We ran r²SCAN on cubic Ir [Fm-3m] (uniaxial tension along [100] superimposed on a constant hydrostatic pressure of 8 GPa, other stress components relaxed, stress and strain relative to the hydrostatic state) and found that its minimum eigenvalue of the acoustic tensor at 7.5% tensile strain is 160.1 GPa and its minimum eigenvalue of the acoustic tensor at 10% tensile strain is 141.7 GPa. We ran CCSD(T)//ωB97X-D3(BJ) on the gas-phase dissociation SeH(SMe) → SeH + SMe (remark: not checked against measurements) and found that its bond dissociation energy (BDE) at 0 K is 2.30 eV. When a Hf atom (bonded to 5 O at 2.02 to 2.46 Å and 1 Hf at 3.43 Å; 1.7 Å from the defect's centre; 4.4 Å into the amorphous HfO2 from the interface) at an O vacancy (charge 0; 3.1 Å into the amorphous HfO2 from the interface) in a stack of a-HfO<sub>2</sub>/a-Al<sub>2</sub>O<sub>3</sub> stack is calculated with HSE06 ΔSCF (remark: atoms' shifts narrowly missed their lab check; one small model of the interface; the frozen core made Hf's shifts 21% too large in test molecules), the Hf 4f binding energy shift relative to the average inside the defect-free amorphous HfO<sub>2</sub> is -0.52 eV. When an F atom (in HF, which has no bond to the surface; bonded to H) of reacted atomic F (turned into HF (with H from the slab, with no bond to the surface)) on Ru(0001) surface with a monolayer of hydrogen adsorbed at fcc hollow sites (surface coverage 0.99 nm⁻²) is calculated with RPBE ΔSCF on r²SCAN+rVV10 geometries (remark: its lab check passed, but had no case like this; other products may be lower; a charge-transfer final state, so the main line may lie higher), the F 1s core-electron binding energy (CEBE) from E<sub>F</sub> on a scale anchored to one measured line is 684.92 eV. We ran transition-state theory on r²SCAN+rVV10 on the reaction [CH3O3S]* + HfCp(NMe2)3 → NMe2* + [CH3O3S]Hf(C5H5)(NMe2)2* (HfCp(NMe2)3 = (cyclopentadienyl)tris(dimethylamido)hafnium) at a full inhibitor layer of methanesulfonic acid (bound by MeSO3H + OH* → CH3SO3* + H2O; 4.2 per nm²) on amorphous HfO2 with 6.7 OH per nm² (1.19 nm² cell, gas at 10 Pa) (remark: not checked against measurements; from a constrained structure, not a true saddle; in the adsorbed product the ligand only bridges to the surface; one patch of a glass that a learned potential made; other bonds change too; the product can fall back, so it assumes a further step that takes 1 s; with estimated vibrations) and found that its common logarithm of the net per-site reaction rate in s⁻¹ at 150 °C, competition from other reactions ignored is -22.6, its common logarithm of the net per-site reaction rate in s⁻¹ at 250 °C, competition from other reactions ignored is -19.7 and its common logarithm of the net per-site reaction rate in s⁻¹ at 350 °C, competition from other reactions ignored is -18.2. When gaseous AlMeCl2(NHMe2) is calculated with PBE0-D3(BJ), the central-atom-to-ligand Al-C distance is 1.947 angstrom, the central-atom-to-ligand Al-Cl distance is 2.141 angstrom, the central-atom-to-ligand Al-N distance is 2.019 angstrom, the q(Al) of the central atom, IAO is 1.00 e and the Bader charge of the central Al atom is 2.40 e. We ran optB86b-vdW on r²SCAN geometries on Mn diffusion via vacancies in cubic Al<sub>3</sub>Sc [Pm-3m] (Al-substitutional, in a pair with V_Al, rich limits at Δμ<sub>i</sub> = 0 or zero vacancy formation energy, whichever is reached first, without other compounds) (remark: the same calculation in r2SCAN missed its lab check; diffusion in real samples may be far faster) and found that its diffusion activation energy at the equilibrium vacancy concentration under Al-rich conditions is 2.78 eV and its diffusion activation energy at the equilibrium vacancy concentration under Sc-rich conditions is 2.14 eV. When one CH4 molecule in SiO<sub>2</sub> (amorphous, ordinary density, from bond switching) (at one supercell's bottleneck, ringed by 10 Si and 10 O atoms and centred 2.54 Å from the nearest atom of the empty host, with a closest H–O contact of 2.16 Å) is calculated with r²SCAN+rVV10 (remark: the glass is a bond-switching model), the hop length is 4.7 angstrom, the maximum net host-atom displacement Δr<sub>max</sub> for the jump is 0.3 angstrom, the migration energy E<sub>m</sub> for that individual jump from its shallower side, computed with coarser settings is 0.02 eV and the barrier height of that single hop above the lower of its two minima, at coarser numerical settings is 0.64 eV. When an O atom (bonded to 1 In, 1 Ga and 1 Zn; 3.10 Å from the defect) at an O vacancy (charge 0; the missing O was bonded to 1 In, 1 Ga and 2 Zn; nearest metals Zn at 1.8 Å, Ga at 1.9 Å, In at 2.0 Å, Zn at 2.5 Å and Zn at 3.7 Å) in amorphous InGaZnO4 (cooled at 270 K/ps) is calculated with LAK on r²SCAN geometries (remark: such values missed their lab check; a learned potential made the glass; the sign means little, as η is near 1), the ¹⁷O quadrupole coupling C_Q (eQV_zz/h) is -3.87 MHz. We ran r²SCAN-D4//ωB97X-D3(BJ) on the gas-phase dissociative electron attachment e⁻ + IrCp(py) → IrCp⁻ + pyridine (py: pyridine) (remark: not checked against measurements) and found that its thermochemical threshold at 0 K is 2.33 eV. When the breakup of the free negative ion MoCl<sub>2</sub>Br<sub>2</sub>⁻ into MoClBr<sub>2</sub>⁻ and Cl fragments is calculated with ωB97M-V//ωB97X-D3(BJ) (remark: not checked against measurements), the energy of dissociation at 0 K is 3.64 eV. When a Na<sub>i</sub> center in InSb-I is calculated with r²SCAN+rVV10 with HSE06 band edges (remark: a lower state may be missing; this method missed its lab check), the highest stable charge state is 1 e and the lowest stable charge state is 0.00 e.